Computed values

| Formula | Symmetry | System | Theory | Electric quadrupole interaction constant eQV_zz/h of O-17 [MHz] | Voronoi spin population of the atom [electrons] |
|---|---|---|---|---|---|
| m-hafnium oxide | - | O monovacancy (V(O)), charge -1, spin 1/2, on the O site with 4 Hf at a mean 2.20 Å, about C1 symmetry, nucleus: O with 4 Hf at 2.12 to 2.24 Å, 3.91 Å from the atom with the most spin | r2SCAN on HSE06 geometries | -1.43 | 0.055 |
| alpha-quartz SiO2 | P3221 | Mg on Si's site next to interstitial H, charge 0, spin 1/2, about C1 symmetry, nucleus: O with 1 Si at 1.61 Å and 1 Mg at 1.89 Å, with the most spin | r2SCAN on HSE06 geometries | -6.92 | 0.455 |